DFT results

MgNi4O8 [R-3m], temperature: 300, mass of: O, mass: 32.0 | Boltzmann equation in r²SCAN+U, with O's mass set to 32 (remark: without scattering by spins) | lattice thermal conductivity along b at 300 K by the Boltzmann equation in r2SCAN+U, with one element's mass changed 32.21 W/(m K) | lattice thermal conductivity along c at 300 K by the Boltzmann equation in r2SCAN+U, with one element's mass changed 7.03 W/(m K)
VPbO₃ [P4mm], temperature: 300, mass of: Pb, mass: 50.9 | Boltzmann equation in r²SCAN+U, with Pb's mass set to 50.9 (remark: without scattering by spins) | lattice thermal conductivity along b at 300 K by the Boltzmann equation in r2SCAN+U, with one element's mass changed 15.20 W/(m K) | lattice thermal conductivity along c at 300 K by the Boltzmann equation in r2SCAN+U, with one element's mass changed 7.04 W/(m K)
VB₂O₄ [C2/c], temperature: 300, mass of: V, mass: 300.0 | Boltzmann equation in r²SCAN+U, with V's mass set to 300 (remark: without scattering by spins) | lattice thermal conductivity along b at 300 K by the Boltzmann equation in r2SCAN+U, with one element's mass changed 37.52 W/(m K) | lattice thermal conductivity along c at 300 K by the Boltzmann equation in r2SCAN+U, with one element's mass changed 46.75 W/(m K)
MnNaKO₂ [C2/m], temperature: 300, mass of: K, mass: 120.0 | Boltzmann equation in r²SCAN+U, with K's mass set to 120 (remark: without scattering by spins) | lattice thermal conductivity along b at 300 K by the Boltzmann equation in r2SCAN+U, with one element's mass changed 1.60 W/(m K) | lattice thermal conductivity along c at 300 K by the Boltzmann equation in r2SCAN+U, with one element's mass changed 3.42 W/(m K)
NbCrRa₂O₆ [P6₃/mmc], temperature: 300, mass of: Ra, mass: 137.3 | Boltzmann equation in r²SCAN+U, with Ra's mass set to 137.3 (remark: without scattering by spins) | lattice thermal conductivity along b at 300 K by the Boltzmann equation in r2SCAN+U, with one element's mass changed 4.58 W/(m K) | lattice thermal conductivity along c at 300 K by the Boltzmann equation in r2SCAN+U, with one element's mass changed 4.82 W/(m K)
UCrO₄ [Pbcn], temperature: 300, mass of: Cr, mass: 238.0 | Boltzmann equation in r²SCAN+U, with Cr's mass set to 238 (remark: without scattering by spins) | lattice thermal conductivity along b at 300 K by the Boltzmann equation in r2SCAN+U, with one element's mass changed 9.47 W/(m K) | lattice thermal conductivity along c at 300 K by the Boltzmann equation in r2SCAN+U, with one element's mass changed 13.44 W/(m K)
Mn₃Ca₂O₈ [C2/m], temperature: 300, mass of: Ca, mass: 160.0 | Boltzmann equation in r²SCAN+U, with Ca's mass set to 160 (remark: without scattering by spins) | lattice thermal conductivity along b at 300 K by the Boltzmann equation in r2SCAN+U, with one element's mass changed 11.33 W/(m K) | lattice thermal conductivity along c at 300 K by the Boltzmann equation in r2SCAN+U, with one element's mass changed 13.68 W/(m K)
Mn₃Ni₂O₈ [C2/m], temperature: 300, mass of: Ni, mass: 184.0 | Boltzmann equation in r²SCAN+U, with Ni's mass set to 184 (remark: without scattering by spins) | lattice thermal conductivity along b at 300 K by the Boltzmann equation in r2SCAN+U, with one element's mass changed 21.00 W/(m K) | lattice thermal conductivity along c at 300 K by the Boltzmann equation in r2SCAN+U, with one element's mass changed 23.44 W/(m K)